Calculated properties

Task: estimate the one-shot HSE06 on r2SCAN+rVV10 orbitals and geometries result for a theta-Al2O3 (010) slab model (space group C2/m, 10 cation layers, no substrate) (indexed on a 11.8 × 2.9 × 5.6 Å cell, with 3 HF taken up on each face per 64 Å² cell) (remark: this method missed its lab check; sensitive to the arrangement of H; the k-mesh can miss a band edge).
Answer: E_vac − E_VBM(bulk) averaged over both surfaces 9.12 eV